DFT results

Q: What does a mean-field microkinetic model on optB88-vdW//rev-vdW-DF2 (worse than guessing on published processes) give for AB-type Ir-on-Ir(111) thermal ALD (A = Ir(acac)3, B = HCHO) (doses: 10 Pa for 2 s then 100 Pa for 10 s, with 5 s purges, acac: acetylacetonate) (remark: this model missed its lab check; the model has no sink for the precursor's carbon, so any that stays limits growth; self-limited growth, with solid C favoured)?
A: The net Ir growth per cycle (300 °C) is 0.47 atoms/nm² and the net Ir growth per cycle (400 °C) is 0.40 atoms/nm².